Ga2PN (C2/m) / r²SCAN / average distance d_avg from P to the 4 nearest atoms 2.194 Å / average distance d_avg from N to the 4 nearest atoms 1.983 Å
orthorhombic Si6C5Ge (Pmm2, #25), C-site B (site 3 of 3), 20% B substitution / PBEsol / electronic density of states near the Fermi level (within about 0.4 eV) 0.066 states/eV per atom
tetragonal hafnium titanate(100) surface (I-4m2, #119), film thickness 7.8 Å / PBEsol / electron affinity 3.82 eV
orthorhombic HfSn2GeO8 (Immm, #71), Sn-site Al, site fraction 1/4 / r²SCAN / unit cell dimension a 6.187 Å / cell parameter along the b axis 6.584 Å / lattice constant c 6.604 Å / doped-site bond distance d_avg, averaged over the 6 nearest neighbours 1.957 Å / change in average atomic volume -2.874 %
rhombohedral Pb2TeS(11-20) surface (R-3m, #166), film thickness 6.5 Å / optB88-vdW / workfunction 4.40 eV
rhombohedral Mg4SiGe(11-20) surface (R-3m, #166), film thickness 11.2 Å / HSE06 / calculated smallest direct gap 0.618 eV
PdZnAl (F-43m), (110) surface, 8.3 Å film / PBE (remark: doubtful: it includes the strain energy of another functional's geometry) / surface formation energy 0.94 J/m²
Ga7AlN2P6 (Cm), Si substituting for N (next to 3 Al and 1 Ga), 1 in 6 / r²SCAN+D4 / calculated E_LUMO − E_HOMO 0.000 eV
tetragonal SnSi2Ge3(100) surface (I-4m2, #119), H-passivated thin film, t = 6.1 Å / HSE06@PBE / calculated band gap 1.70 eV
orthorhombic Na4AgCl5 (Immm, #71), Cl-site I (site 2 of 3), site fraction 1/15 / PBE / calculated width of the largest electronic gap close to E_F 2.634 eV / calculated E_LUMO − E_HOMO 2.634 eV
MoAlB MAB phase, B-site Cl, site fraction 1/10 / r²SCAN+D3(BJ) / substitutional energy 6.63 eV
monoclinic Ta2W4CN5 (Cm, #8) / rev-vdW-DF2 / enthalpy of formation -0.60 eV/atom
hexagonal Pd6Si2Ge (P-6, #174) / r²SCAN / electronic density of states near the Fermi level (within about 0.4 eV) 0.203 states/eV per atom
trigonal Ga5AlN6 (P31m, #157), neutral vacant N site (site 3 of 3), 36-atom supercell / PBEsol (remark: doubtful: the moment doesn't fit the electron count, so bands are partly filled on this k-mesh) / net spin magnetisation per cell 0.553 Bohr magnetons / maximum local spin moment 0.057 Bohr magnetons
monoclinic Sc2AlInGa2N6 (C2, #5) / SevenNet-l3i5 (machine-learned potential) / polycrystalline shear wave velocity 3.832 km/s / θ_D from the mean sound velocity 576.4 K
trigonal InGa3Se2S2 (P3m1, #156), S-site As (next to 3 Ga), site fraction 1/8 / PBE+D3(BJ) (remark: doubtful: the moment doesn't fit the electron count, so bands are partly filled on this k-mesh) / calculated width of the largest electronic gap close to E_F 0.512 eV / calculated E_LUMO − E_HOMO 0.000 eV
tantalum digermanide, (0001) slab, ~9 Å thick / PBE / workfunction 4.47 eV
cubic Rb8SnGeS8 (F-43m, #216) / PBEsol / crystallographic density D_x 3.234 g/cm3 / mean nearest-neighbour (NN) spacing 2.753 Å / unit cell dimension a 13.24 Å / average distance d_avg from Ge to the 4 nearest atoms 2.253 Å / average distance d_avg from Sn to the 4 nearest atoms 2.405 Å
tetragonal NbW2CrP2 (P4mm, #99), neutral Cr on the Nb site, 24-atom supercell / PBE / mean outward relaxation of the nearest neighbours around the defect -0.040 Å / largest atomic shift in the host crystal 0.091 Å
monoclinic Ag2CuSn(010) surface (P21/m, #11), film thickness 6.9 Å / RPBE (remark: doubtful: it includes the strain energy of another functional's geometry) / surface formation energy 0.55 J/m²
Li2BiNbO6 (R-3), (11-20) surface, 5.3 Å film / HSE06@PBE / ionization energy 8.00 eV
orthorhombic HfTiGe2Si2(110) surface (F222, #22), film thickness 6.5 Å / r²SCAN / electronic density of states near the Fermi level (within about 0.2 eV) 0.409 states/eV per atom
orthorhombic TiNiSi2 (Pmn21, #31) / RPBE / electronic density of states near the Fermi level (within about 0.2 eV) 0.362 states/eV per atom
skippenite (Bi2Se2Te) (R-3m, #166), two-dimensional crystal, layer count 2 / PBE+D3(BJ) / electron affinity 4.78 eV
cubic MgZn3O4 (Pm-3m, #221), neutral vacant O site (next to 2 Mg and 4 Zn), 32-atom supercell / PBEsol / mean outward relaxation of the nearest neighbours around the defect -0.056 Å / largest atomic shift in the host crystal 0.131 Å
orthorhombic AlInPAs (I212121, #24) / PBE / calculated band gap 1.08 eV
trigonal Hf4SeS3Te4 (P3m1, #156), two-dimensional crystal, 1 layer thick / LDA / workfunction 4.99 eV
orthorhombic IrCoCu2Al4 (Cmm2, #35) / LDA / electronic density of states near the Fermi level (within about 0.4 eV) 0.104 states/eV per atom
monoclinic Mo3SeS5 (Cm, #8) / PBE+D3(BJ) / enthalpy of formation -0.95 eV/atom
trigonal SnSTe (P3m1, #156) / PET-MAD-S 1.6 (machine-learned potential) (remark: doubtful: it includes the strain energy of another functional's geometry) / enthalpy of formation -0.22 eV/atom
beta-trisilicon tetranitride(0001) surface, film thickness 4.4 Å / HSE06 / electron affinity 4.15 eV [measured: Si3N4 (amorphous): electron affinity = 2.1 eV]
zinc-blende CdS (F-43m), (110) surface, 4.1 Å film / PBE / calculated band gap 2.06 eV [measured: bulk CdS (sphalerite, F-43m): band gap = 2.42 eV (298 K)]